Computed values

| Compound | System | Theory | Remark | Result |
|---|---|---|---|---|
| gaseous CH3CF3 | name: 1,1,1-trifluoroethane | binary-encounter-Bethe (BEB) theory on G0W0 levels//ωB97X-D3(BJ) | not checked against measurements | electron energy at the ionization cross section maximum 108 eV |
| the gas-phase dissociation SbMe2(OiPr) → SbMe2 + OiPr | - | ωB97M-V//ωB97X-D3(BJ) | not checked against measurements | bond dissociation energy D_0 3.00 eV |
| (101) surface of α-cristobalite SiO2 with 4.9 Q³ silanols/nm² | band of the antisymmetric Si-C stretch of CH3 bonded to Si (mixed with the motion of the slab's own bonds; rock of CH3 bonded to Si; 2 modes per cell) at the reacting site before the step O-SiMe3* + SiCl4 → O-SiCl3* + SiMe3Cl (earlier: SiMe3(NMe2) binds at O-H and loses NMe2 as HNMe2), in-plane cell area of 1.6 nm² | PBEsol | such values missed their lab check in r2SCAN+rVV10; less sure, as it couples to atoms that were held | intensity-weighted band centre (harmonic) 671 cm⁻¹ |
| amorphous In-Ga oxide (In:Ga = 1:5) | Ga atom (bonded to 6 O; 3.67 Å from the defect) at an O vacancy holding one H (charge +1; as H on metal; the missing O was bonded to 1 In and 2 Ga; nearest metals Ga at 1.7 Å, Ga at 1.8 Å, In at 2.6 Å, Ga at 3.3 Å and In at 3.7 Å) | HSE06 on r2SCAN geometries | such values missed their lab check; a learned potential made the glass | ⁷¹Ga quadrupole coupling C_Q (eQV_zz/h) -31.7 MHz |
| (001)-oriented ferroelectric Hf0.5Zr0.5O2 film (Pca2_1) sandwiched between short-circuited ZrN(001) electrodes | 8 cation planes thick, ordered alloy, rock-salt ZrN strained to fit the film, abrupt single-domain model, polarization counted from cubic fluorite, polarized from bottom to top, with one O moved from the film's outermost layer into the electrode at the bottom interface, one per 53 Å², neutral cell | RPBE on r2SCAN+rVV10 geometries | the same calculation in r2SCAN+rVV10 missed its lab check; the defect may be spread over several sites; includes a slide or shear of the stack; includes the electrode's rearranging | energy change on moving that oxygen atom into the electrode 3.47 eV |
| fluorinated (0001)-oriented α-Al2O3 slab with 15.3 F atoms per nm² in bridging positions | surface Al atom (bonded to 2 F and 3 O, and to C of the adsorbate; 0.8 Å below the adsorbate-free surface's top heavy atom) beside reacted CH2 (turned into CH2F (with F from the slab, on Al)), surface coverage 0.73 nm⁻² | PBEsol ΔSCF on r2SCAN+rVV10 geometries | its lab check passed, but had no case like this; its calibration, in a metal, may not carry over; other products may be lower | Al 2p3/2 BE (vs. E_vac of the adsorbate-free surface, one-point calibration to experiment) 80.90 eV |
| aqueous hydrolysis of the Si-O bond joining SiF3 and OSi(CH3)3 in a silylated-oxide or low-k-film cluster model, with water as the only reagent | associative pathway in pure water, 3 extra explicit H2O | LC-ωPBE-D3(BJ)/SMD//B3LYP-D4 | this method missed its lab check; in ωB97M-V/SMD it lies below a neighboring minimum, so is no barrier from that side | G(TS2) − G(separated reactants) for H transfer at 25 °C 19.1 kJ/mol |
| CH2C(CH2)NH2 adsorbed on η2-CuAl(001) terminated by Al and Cu (axes b < c < a) | - | r2SCAN+rVV10//rev-vdW-DF2 | the same calculation in rev-vdW-DF2 missed its lab check | formation energy E_f with respect to gaseous CH4, NH3 and H2 2.05 eV |
| the gas-phase protolysis MoH(CH3O)Cp2 + CH3OH → Mo(CH3O)2Cp2 + H2 | - | r2SCAN-D4//ωB97X-D3(BJ) | the same calculation in ωB97M-V missed its lab check on activation energies | H(TS) − H(separated reactants) at 298 K on the singlet (S = 0) surface 169.7 kJ/mol |
| bare Al(111) | Al atom (in C4H10AlO; bonded to O and C, and to 2 Al of the surface) of the adsorbed product of the step AlMe2(OiPr) → AlMe(OiPr)* + Me*, coverage 0.91 per nm² | r2SCAN ΔSCF on r2SCAN+rVV10 geometries | not checked against measurements; the product may have lower forms | core-level Al 2p3/2 binding-energy shift (relative to Al bonded to O and 2 C in gaseous AlMe2(OiPr), after adding the adsorbate-free surface's work function) -2.41 eV; initial-state part of the Al 2p3/2 shift (relative to Al bonded to O and 2 C in gaseous AlMe2(OiPr), after adding the adsorbate-free surface's work function) 1.08 eV; final-state (screening) part of the Al 2p3/2 shift (relative to Al bonded to O and 2 C in gaseous AlMe2(OiPr), after adding the adsorbate-free surface's work function) -3.49 eV |
| AlN, layered hexagonal, buckling suppressed by constraint, cation-site dopants In (8.33%) and Gd (8.33%) | zero stress, one Al40In4Gd4N48 special quasirandom structure (SQS) | LDA | the same calculation in HSE06 missed its lab check; 4f levels left out | calculated Eg (counting any defect levels) 2.5 eV |
| amorphous-phase InGaZnO4 | In atom (bonded to 5 O and 1 H; to 5 O without the defect; 2.24 Å from the defect) at an O vacancy with one H 4.1 Å away (charge -1; as H on metal; the missing O was bonded to 2 Ga and 1 Zn; the metals nearest to the vacant site are In at 2.0 Å, In at 2.1 Å, In at 2.4 Å, Ga at 2.8 Å and Ga at 3.5 Å) | HSE06 on r2SCAN geometries | such values missed their lab check, which had only other elements; a learned potential made the glass; it may ionize in a larger cell; metals trap two of the electrons, and in HSE06 such forms are almost never as stable as charge +1 | ¹¹⁵In quadrupolar coupling constant C_Q -178 MHz |
| clean Ta-terminated θ-TaN(0001) | ordered monolayer of the carboxylic acid C19H38O2 (R-COOH → RCOO* + ½ H2, R = octadecyl), packing density 5.38 molecules/nm², 2 per supercell | BEEF-vdW on rev-vdW-DF2 geometries | not checked against measurements | substrate work function before coating 5.25 eV |
| amorphous In-Ga-Zn oxide (In:Ga:Zn = 2:1:1) | O atom (of a hydroxyl; neighbours Ga at 1.89 Å (which has 4 O), Zn at 2.17 Å (5 O), In at 2.19 Å (5 O); H at 1.012 Å; 1.01 Å from the defect) at interstitial H (charge +1; as a hydroxyl; nearest metals Ga at 2.5 Å, In at 2.6 Å, In at 2.6 Å, Zn at 2.8 Å and In at 2.9 Å), 1 eV broadening, energy scale calibrated to ZnO's measured peak | r2SCAN with a full core hole | not checked against measurements; a learned potential made the glass | absolute height of the 1st of 2 peaks in the oxygen K-edge absorption spectrum 0.87 Mb; O K-edge XAS peak cross-section (peak 2 of 2) 1.35 Mb |
| hydroxylated m-HfO2(-111) with 2.3 terminal and 2.3 bridging OH groups per nm² | band of the Mo-O stretch of O bonded to Hf and Mo (one mode per cell) at the reacting site after the step O-MoF5* + H2O → O-MoF4(OH)* + HF (earlier: MoF6 binds at O-H and loses F as HF), in-plane cell area of 1.3 nm² | r2SCAN+rVV10 | such values missed their lab check in r2SCAN+rVV10; other bonds also changed, which the equation doesn't show; the product may have lower forms | harmonic frequency ω 912 cm⁻¹; harmonic frequency ω of the deuterated analog (D for H) 912 cm⁻¹ |
| bare W(110) | O atom (bonded to C and Si, and to W of the surface; one of 2 alike) of intact adsorbed Si(OEt)4, coverage 0.88 per nm² | PBEsol ΔSCF on r2SCAN+rVV10 geometries | not checked against measurements; partly dissociated, with a bond stretched by over 18%; at best metastable, as a reacted form is lower | core-level O 1s binding-energy shift (relative to O bonded to C and Si in gaseous Si(OEt)4, after adding the adsorbate-free surface's work function) -0.44 eV |